At the r2SCAN-D4//ωB97X-D3(BJ) level, gaseous ReOF⁺ (quartet, cation of: fluorooxorhenium) (remark: the doublet is spin-contaminated, so the true gap may differ much) shows an E_elec(S = 1/2) − E_elec(S = 3/2) of 0.42 eV.
At the r2SCAN on r2SCAN+rVV10 geometries level, one He atom in sp²-bonded amorphous phase of BN (lowest-energy interstitial site of one cell, centre 3 Å from the nearest pristine host atom, shortest contact with the host He···B 3.00 Å) (remark: not checked against measurements; the glass is a bond-switching model) shows a solution energy (relative to the free gas, negative if bound) of -0.01 eV.
According to r2SCAN+rVV10, HBr on the 2×1 reconstructed Ge(100) surface terminated by one Cl per dimer atom (molecular adsorption, coverage 0.78 nm⁻²) has a nearest nonbonded approach of adsorbate H to surface Cl of 2.87 Å and a largest Δr(Br–H) upon adsorption of 0.003 Å.
At the RPBE//rev-vdW-DF2 level, SiHI2(a) → SiHI(a) + I(a) on the Si-terminated (112) face of the tetragonal polymorph of MoSi2 (remark: not checked against measurements) shows a ΔE of reaction with adsorbates at infinite separation of -0.45 eV.
According to rev-vdW-DF2, the reaction Ti(CH3CH(CH3)O)(NH2)* → Ti(CH3CH(CH3)O)* + NH2* on N/Ti-terminated TiN(100) (remark: this method puts whole depositions too far uphill) has a ΔE of reaction with adsorbates at infinite separation of 2.01 eV.
At the ωB97M-V/SMD//B3LYP-D4 level, the third transition state in the aqueous cleavage of the Si-Si bond of SiH2(OH)-Si(OH)3 (a cluster model of silicon) by OH⁻ (3 further explicit waters, etchant at 1 mol/L, associative path; at this point: H transfer) shows a q_IAO(central Si) of 1.35 e and an IAO atomic charge on the departing Si atom of 1.10 e.
According to r2SCAN+rVV10, Br on Se's site in 2H-WSe2 (P63/mmc) (remark: this charge state isn't settled) has a nearest-neighbor Br-W distance (charge state 0) of 2.62 Å and an off-centre displacement of the Br atom at charge 0 of 0.12 Å.
At the r2SCAN level, a Ga atom (bonded to 5 O at 1.84 to 2.10 Å) in amorphous In-Ga-O with In:Ga = 1:2 (no defects, quench #1) (remark: such values missed their lab check; a learned potential made the glass) shows a gallium-71 quadrupolar coupling C_Q of -13.6 MHz and an EFG tensor asymmetry of 0.58.
At the r2SCAN-D4//PBE0-D3(BJ) level, the gas-phase reaction Si(OiPr)4 → SiH(OiPr)3 + Me2CO (remark: not checked against measurements) shows a ΔH_298K for the reaction of 174.3 kJ/mol.
At the PBE0-D3(BJ)//ωB97X-D3(BJ) level, the dissociative attachment of a free electron to GeH2I2 (gas phase, products GeH2I⁻ and I) (remark: not checked against measurements) shows a thermodynamic threshold energy at 0 K of 0.27 eV.
At the PBE0-D3(BJ) level, the gas-phase reaction Ti(NMe2)2(OiPr)2 → Ti(NMe2)2(OiPr) + OiPr shows a Ti-L bond length in the reactant (L = leaving ligand, bound through O) of 1.805 Å, a total Wiberg-Mayer bond index to the leaving ligand of 0.93, a relaxed bond force constant k_relaxed for the bond that dissociates of 317 N/m, a total Bader charge of the departing ligand in the reactant complex of -0.60 e and a ΔE_elec for dissociation into unrelaxed fragments of 469 kJ/mol.
According to optB88-vdW//rev-vdW-DF2, CH3C(C)CH2/Mo(110) (remark: the same calculation in rev-vdW-DF2 missed its lab check) has a formation energy referenced to gas-phase CH4 and H2 of 2.35 eV.
According to ωB97M-V//ωB97X-D3(BJ), the gas-phase protolysis Ir(MeCp)(cod) + HI → Ir(cod)I + MeCpH (MeCpH: 1-methylcyclopentadiene, cod: 1,5-cyclooctadiene) (remark: this method missed its lab check on activation energies; the saddle lies below the separated products) has a ΔH‡ (298 K, singlet path, vs. separated reactants) of 64.3 kJ/mol.
According to r2SCAN-D4//ωB97X-D3(BJ), the gas-phase ion-pair formation e⁻ + InMePh → InPh⁺ + CH3⁻ + e⁻ (remark: not checked against measurements) has a thermodynamic threshold energy at 0 K of 8.31 eV.
According to r2SCAN, trigonal lanthana (P-3m1) (A-type structure, in tension along [0001], other stresses relaxed) has a transverse strain ε_[2-1-10] under an applied tensile strain of 1% of -0.2 %, a transverse strain ε_[2-1-10] under an applied tensile strain of 2.5% of -0.6 %, a transverse strain ε_[2-1-10] under an applied tensile strain of 5% of -1.2 %, a transverse strain ε_[2-1-10] under an applied tensile strain of 7.5% of -1.7 %, a transverse strain ε_[2-1-10] under an applied tensile strain of 10% of -2.2 % and a transverse strain ε_[2-1-10] under an applied tensile strain of 12.5% of -2.6 %.
According to r2SCAN molecular dynamics, a recoil event initiated on the oxygen sublattice of hafnia (monoclinic baddeleyite structure, axes a < b < c, β = 99°, bonded to 3 Hf, 192-atom cell at 0 K, kicked about 3° off the line of one of its bonds, towards that neighbour, 3° from pointing at a bonded neighbour, 68° from the c axis, on a line that passes 0.1 Å from the Hf atom 2.0 Å ahead) (remark: the pseudopotentials are a few % off in the closest collision) has a highest kinetic energy reached by any atom except the primary knock-on atom after a recoil of 32.6 eV of 8.1 eV and a highest kinetic energy reached by any atom except the primary knock-on atom after a recoil of 35.7 eV of 8.9 eV.